DFT results

Q: What does r2SCAN give for neutral V_Zr (17-fold site) in hexagonal Zr5Sn3C in No. 193 (36-atom cell, from the pure elements)?
A: The E_form is 4.14 eV.

Task: estimate the r2SCAN result for trigonal Zr9Mo3PdRh5 in No. 162 (close pair).
Answer: electronic DOS in a window of about ±0.4 eV centered on the Fermi energy 0.579 states/eV per atom and pair interaction energy E_int (negative values indicate attraction) -0.009 eV

Q: What does r2SCAN give for Ir_Pt in L12 Pt3In (1 in 24)?
A: The lattice parameter a is 4.012 Å, the ⟨d⟩ from the doped site to its 12 NNs is 2.823 Å and the volumetric strain based on volume per atom is -0.193 %.

Task: estimate the PBEsol result for the (110) surface of V2WRh in P4/mmm (6.4 Å film).
Answer: electronic DOS in a window of about ±0.2 eV centered on the Fermi energy 1.297 states/eV per atom

Task: estimate the rVV10 result for CrPO5 in P4/n.
Answer: G_Hill 39.40 GPa, Young's modulus (Voigt–Reuss–Hill average) 93.06 GPa, C11 184.3 GPa, C12 42.31 GPa, C13 25.80 GPa and C33 32.25 GPa

Q: What does r2SCAN+rVV10 give for neutral Mn_Cu in tetragonal MnCuZn6 in No. 123 (32-atom cell, from the pure elements) (remark: doubtful: it includes the strain energy of another functional's geometry)?
A: The E_form is -0.06 eV.

Q: What does HSE06 give for the (001) facet of monoclinic Ca2FeN2 in No. 12 (22.5 Å film) (remark: not the ground state; doubtful)?
A: The EA is 1.31 eV.

Q: What does HISS give for a sheet of SbSe2 in P-3m1 (5 layers)?
A: The electronic DOS in a window of about ±0.2 eV centered on the Fermi energy is 0.463 states/eV per atom.

Task: estimate the MACE-MPA-0+D3(BJ) (machine-learned potential) result for Se_O (site 3 of 3) in monoclinic Na3InP2O8 in No. 12 (1 in 24).
Answer: substitution energy 4.19 eV

Task: estimate the HSE06 result for the (010) surface of KLi2As in Pmmn (9.9 Å film).
Answer: γ_surf 0.40 J/m²

Task: estimate the r2SCAN result for TaNb3Ga2 in Amm2.
Answer: average distance d_avg from Ta to the 10 nearest atoms 2.844 Å

Q: What does BEEF-vdW give for neutral La_Ru in rhombohedral La2RuZn3 in No. 166 (24-atom cell, from the pure elements) (remark: doubtful: it includes the strain energy of another functional's geometry)?
A: The E_form is 1.56 eV.

Task: estimate the r2SCAN result for neutral Al_Ni in tetragonal Ru2CoNi2Al5 in No. 123 (40-atom cell).
Answer: largest displacement magnitude among host-lattice atoms 0.118 Å

Task: estimate the HSE06 result for the (010) facet of monoclinic LiMgCl2Br in No. 11 (5.6 Å film).
Answer: γ_surf 0.22 J/m²

Q: What does PET-MAD-S 1.6 (machine-learned potential) give for the (010) facet of orthorhombic AgTlS in No. 62 (6.5 Å film)?
A: The γ_surf is 0.41 J/m².

Task: estimate the HSE12s+SOC result for the (100) facet of orthorhombic Ag2GeTe3 in No. 44 (8.9 Å film).
Answer: theoretical smallest direct gap 0.947 eV

Q: What does optB88-vdW give for the (11-20) facet of hexagonal TaNb3C2N2 in No. 187 (6.0 Å film)?
A: The electronic DOS in a window of about ±0.2 eV centered on the Fermi energy is 0.580 states/eV per atom.

Task: estimate the r2SCAN result for neutral Ag_Cu (site 3 of 3) in monoclinic Ag2Cu3NiSn2 in No. 6 (32-atom cell).
Answer: average outward displacement of the defect's nearest neighbors 0.050 Å and largest displacement magnitude among host-lattice atoms 0.091 Å

Q: What does PET-MAD-S 1.6 (machine-learned potential) give for Na substituting for W in W2C in P-31m (1 in 18)?
A: The substitution energy is 2.15 eV.

Task: estimate the PET-OMAD-S (machine-learned potential) result for Li substituting for Zn (site 1 of 4) in Cd4Zn4S7Te in Pm (1 in 8).
Answer: substitution energy -0.38 eV

Q: What does mBEEF give for tetragonal MgHf2Ir3 in No. 123 (remark: doubtful: it includes the strain energy of another functional's geometry)?
A: The enthalpy of formation is -0.86 eV per atom.

Q: What does HSE06 give for the (100) facet of orthorhombic iridium diboride (IrB2) in No. 59 (6.3 Å film)?
A: The electron work function is 5.21 eV.

Task: estimate the r2SCAN result for tetragonal BaLaZr2N5 in No. 123.
Answer: lattice parameter a 4.161 Å, unit-cell edge length c 8.495 Å, theoretical density 5.969 g/cm^3, average distance from each atom to its closest neighbor 2.264 Å and average distance d_avg from Zr to the 5 nearest atoms 2.136 Å

Q: What does HSE06 give for Ni3AgCu2Sn2 in P-4m2 (remark: doubtful: it relaxed to a cell whose proportions differ from the given one's by over 8%)?
A: The electronic DOS in a window of about ±0.4 eV centered on the Fermi energy is 0.344 states/eV per atom.